Computed values

crystal & case & method & remark & C_Q(¹⁷O) [MHz] \\
\hline
low-density non-crystalline InGaZnO$_{4}$ (mass density 5.24 g/cm³) & O atom (bonded to 1 In, 1 Ga and 2 Zn at 1.87 to 2.21 Å), defect-free, quenched sample 2 & LAK on r2SCAN geometries & such values missed their lab check; a learned potential made the glass & 3.09 \\